Simulation summary

r²SCAN run on orthorhombic O3 Rh1 Y1 (Pnma, orthorhombic) finished: bulk modulus = 206 GPa
Boltzmann equation in r2SCAN+U run on orthorhombic Ni1 O4 Se1 (Cmcm, orthorhombic) (remark: without scattering by spins) finished: ratio of the best direction's lattice thermal conductivity to the worst's at 300 K by the Boltzmann equation in r2SCAN+U = 1.43, lattice thermal conductivity in its worst direction at 300 K by the Boltzmann equation in r2SCAN+U = 9.27 W/(m K), mean lattice thermal conductivity at 300 K by the Boltzmann equation in r2SCAN+U = 10.86 W/(m K)
r2SCAN+rVV10 run on trigonal Bi2 Hg1 (P3̄m1, trigonal) finished: energy of formation = 0.06 eV/atom
at 0 K, r2SCAN run on orthorhombic Li1 O21 Ra3 Ta3 Ti5 (Cmc2₁, orthorhombic) finished: largest clamped Pockels coefficient r = 2.82 pm/V, largest clamped n³r over the permittivity along the field = 0.48 pm/V, clamped n³r in the best direction = 32.8 pm/V
r²SCAN run on HfGeTe3 (Pnma) finished: energy of formation = -0.59 eV/atom
HSE06 with spin-orbit coupling where it matters, over all directions run on tetragonal Ga2 S1 Si1 (I4̄2d, tetragonal) finished: mean electron mass = 0.46 m_e
r2SCAN+rVV10 run on monoclinic Ag1 Ga1 S3 Zn1 (Cm, monoclinic), (311̄) surface finished: surface energy = 0.69 J/m2
HSE06 run on Sr2PO3N (Pnma) finished: calculated least direct gap = 5.32 eV, calculated band gap with spin-orbit coupling = 5.32 eV
r²SCAN run on orthorhombic BaH₂ finished: net moment = 0.00 μB/atom
r²SCAN run on orthorhombic Al1 Ta1 Zn1 (Amm2, orthorhombic), (110) surface finished: surface energy = 2.20 J/m2
r²SCAN run on monoclinic Bi1 Ca1 O6 Sr1 Y1 (P2₁, monoclinic), (110) surface finished: surface energy = 1.18 J/m2
Meep, on r2SCAN run on tetragonal O4 Pd1 Sc2 (I4/mmm, tetragonal) finished: contrast of the mask's dense lines = 99.7 %, mask's difference in best focus between two pitches = 7.9 nm